DFT results

| formula | system | method | remark | min. nonbonded d(C···Ti), C in adsorbate, Ti in surface [Å] |
|---|---|---|---|---|
| aniline adsorbed on TiN(111), with a full layer of F in the places of the next N | 1.08 intact molecules per nm² | r2SCAN+rVV10 | an idealized termination | 3.96 |